{"compound": "InGaZnO4 in the amorphous state", "system": "In atom (neighbours O at 2.05, 2.06, 2.13 and 2.39 Å; H at 1.91 Å; nearest metal Zn at 3.17 Å; 1.86 Å from the defect) at an O vacancy holding one H (charge +1; as H on metal; the missing O was bonded to 3 In and 1 Ga; nearest metals In at 1.9 Å, In at 2.1 Å, Ga at 2.4 Å, In at 2.4 Å and Ga at 3.3 Å)", "method": "HSE06 ΔSCF on r2SCAN geometries", "remark": "not checked against measurements; a learned potential made the glass; includes a lasting rearrangement of the glass; without the cell's charged background, about 0.2 eV higher per unit of positive charge", "In 3d core-level shift (CLS) from the mean In binding energy in the pristine film [eV]": 0.25}
{"compound": "the first transition state in the aqueous cleavage of the Si-N bond of Si(OH)3-NHSi(OH)3 (a cluster model of silicon nitride) by HF2⁻", "system": "3 further explicit waters, etchant at 1 mol/L, associative path; at this point: Si-F forms", "method": "ωB97M-V/SMD//B3LYP-D4", "Si-N Wiberg bond order (bond to the leaving group)": 0.54, "IAO charge on the central Si atom [e]": 1.90, "IAO partial charge of the leaving nitrogen atom [e]": -1.00, "Si-F Wiberg bond order (forming bond)": 0.20}
{"compound": "α-quartz SiO2(0001) slab with 2.8 HBr adsorbed per nm² of its initially bare, Si–O–Si-bridged face", "system": "A = 1.44 nm² per surface cell", "method": "HSE06//r2SCAN+rVV10", "remark": "a rebuilt layer, which a real surface needn't reach", "valence band maximum of the slab's upper half relative to vacuum [eV]": -8.47, "CBM of the slab's upper half vs. vacuum [eV]": -1.35}
{"compound": "cobalt monosilicide (CoSi)", "space_group": "P213, cubic", "system": "unsupported (100) film with a thickness of 0.44 nm, made, slab of 8 atomic layers ending in Co/Si on each side, both truncated 0.87 Å above the next Co/Si plane, 300 K, current flow along the in-plane <100> axis of higher conductance, resolved by atomic-sphere projection", "method": "r2SCAN", "remark": "the relaxation wasn't fully converged; magnetic here, unlike the bulk, perhaps spuriously; functionals differ widely on its moments", "ballistic conductance projected onto layer 7 from the top (Si), normalised to the total [%]": 2.5, "ballistic conductance projected onto layer 8 from the top (Co), normalised to the total [%]": 18.4}
{"compound": "pair of neutral O and S atoms in vacuum", "system": "lowest state found, referenced to the free atoms", "method": "scalar-relativistic CCSD(T)", "remark": "not checked against measurements", "pair potential V(r) at r = 0.1 Å [eV]": 9596.5, "pair potential V(r) at r = 0.125 Å [eV]": 6743.3, "pair potential V(r) at r = 0.15 Å [eV]": 4989.6, "pair potential V(r) at r = 0.2 Å [eV]": 2992.0, "pair potential V(r) at r = 0.25 Å [eV]": 1904.8, "pair potential V(r) at r = 0.3 Å [eV]": 1260.3}
{"compound": "pair of neutral Sc and Hf atoms in vacuum", "system": "scandium projectile, hafnium target at rest, energies in the laboratory system, classical scattering by the repulsive branch of the lowest state identified", "method": "scalar-relativistic r2SCAN", "remark": "not checked against measurements", "nuclear stopping cross-section ε_n at an incident energy of 125 eV [eV Å²]": 166, "nuclear stopping cross-section ε_n at an incident energy of 376 eV [eV Å²]": 313, "nuclear stopping cross-section ε_n at an incident energy of 1252 eV [eV Å²]": 580, "nuclear stopping cross-section ε_n at an incident energy of 3756 eV [eV Å²]": 920}
{"compound": "tetragonal (P42/nmc) HfO2 with La on 6.25% of the cation sites and compensating vacancies on 1.56% of the O sites", "system": "clamped to the polar phase's (111) plane at -2% biaxial strain, in its own lowest orientation, one quasi-random Hf30La2O63 cell", "method": "PBEsol", "remark": "the same calculation in r2SCAN+rVV10 missed its lab check; the tetragonal cell is distorted, and is tetragonal only on average", "mean static dielectric constant at fixed strain": 34.0, "strain-clamped static relative permittivity normal to the film, c axis at about 55° to the normal": 44.1, "lowest principal clamped static permittivity ε^S": 25.0, "middle eigenvalue of the static dielectric tensor at fixed strain": 27.1, "largest eigenvalue of the static dielectric tensor at fixed strain": 50.0}
{"compound": "clean Ru(0001) surface", "system": "reaction RuCpEt(CO)2 → Ru(C5H5)Et(CO)* + CO* (RuCpEt(CO)2 = dicarbonyl(cyclopentadienyl)(ethyl)ruthenium) at a full inhibitor layer of acetylacetone (enol) (bound by Hacac → C5H7O2* + ½ H2; 2.5 per nm²), slab cell with a surface area of 1.57 nm²", "method": "optB88-vdW//r2SCAN+rVV10", "remark": "not checked against measurements; the inhibitors move aside, over an unknown barrier", "ΔE, separated reactants → adsorbed products [eV]": -0.27}
{"compound": "clean Co(0001) surface", "system": "reaction Ru(EtCp)2 → Ru(EtCp)* + EtCp* (Ru(EtCp)2 = bis(ethylcyclopentadienyl)ruthenium) at a full inhibitor layer of acetic acid (bound by AcOH → C2H3O2* + ½ H2; 6.8 per nm²), 1.47 nm² slab cell, gas phase at 10 Pa", "method": "transition-state theory on r2SCAN+rVV10", "remark": "not checked against measurements; a structure isn't fully relaxed; a surface atom is drawn up, over an unknown barrier; from a constrained structure, not a true saddle; the final products' energy is unknown; with estimated vibrations", "log10(r_net / s⁻¹) per site at 150 °C, competing reactions neglected": -58.6, "log10(r_net / s⁻¹) per site at 250 °C, competing reactions neglected": -47.7, "log10(r_net / s⁻¹) per site at 350 °C, competing reactions neglected": -40.2}
{"compound": "Al2O3 in the amorphous state", "system": "reaction Al-O + HF → Al-F + H-O of one molecule with one Al-O bond, attack at the Al of one AlO5 unit, on a typical 1.91 Å bond whose leaving O is shared by 4 Al at 91°, 92° and 156° to it", "method": "PBE0-D3(BJ) on r2SCAN+rVV10 geometries", "remark": "a learned potential made the glass", "calculated gamma-point energy gap of the simulation cell before exposure to the molecule [eV]": 6.40}
{"compound": "free-standing (011) slab of polar orthorhombic (Pca21) Hf0.5Zr0.5O2 with 8 cation layers", "system": "P ∥ c, alternating Hf/Zr planes, 1 H2O(ads) per face and 1 H⁺ moved (P+ face → P− face) per 37 Å²", "method": "r2SCAN+rVV10", "remark": "the same calculation in HSE06 missed its lab check; sensitive to the arrangement of H; the k-mesh can miss a band edge", "bulk-based ionization potential (IP) of the positive polar face [eV]": 7.40, "bulk-referenced ionization potential of the negatively polarized surface [eV]": 7.13}
{"compound": "non-crystalline In–Ga–Zn oxide with [In]:[Ga]:[Zn] = 10:1:1", "system": "In atom (neighbours O at 2.05, 2.15, 2.17, 2.17 and 2.25 Å; nearest metal Ga at 3.09 Å; 4.56 Å from the defect) at an O vacancy (charge +1; the missing O was bonded to 2 In and 1 Ga; nearest metals Ga at 2.0 Å, In at 2.3 Å, In at 2.7 Å, Zn at 3.6 Å and Ga at 3.8 Å)", "method": "LAK on r2SCAN geometries", "remark": "a learned potential made the glass; this form is never the stable one in HSE06", "atomic s spin population ρ_s in the PAW sphere [electrons]": 0.006, "α minus β p-electron population in the atom's PAW sphere [electrons]": 0.002, "d-orbital spin population in the atom's PAW sphere [electrons]": 0.000}